r²SCAN predicts that Si at the C site near the interface of nitrided SiO2 over 4H-SiC(11-20) (4-fold Si-coordinated site in 4H-SiC, 5.3 Å away from interface 2) (remark: one site in one model; shallow levels aren't counted) has a lowest-formation-energy charge state with the Fermi level at the valence band edge of 4H-SiC of 1 e and an equilibrium charge state at EF = EC in 4H-SiC of 0.00 e.